Computed values

According to r2SCAN+rVV10 and r2SCAN, Al2GeTe in I-42d has an elastic tensor component C11 of 86.3 GPa, an elastic tensor component C12 of 43.0 GPa, an elastic tensor component C13 of 42.3 GPa, an elastic tensor component C33 of 89.9 GPa, an elastic tensor component C44 of 41.5 GPa and an elastic tensor component C66 of 42.1 GPa.
At the r²SCAN level, the Si 2p level in Ba3Si2B6O16 in P-1 (reference: silicon, in space group 227) shows a core-level-to-VBM binding energy difference of 100.23 eV, a core-level binding energy shift of 1.44 eV, an initial-state CLS of -0.93 eV and a screening contribution to the core-level shift of 2.37 eV.